Calculated properties

| formula | symmetry | method | BeZn3S4–BeMg3S4 mixing energy (I-42m endmembers as reference) [meV/atom] |
|---|---|---|---|
| ZnMg2BeS4 | C2, No. 5 | r2SCAN meta-GGA | 1.875 |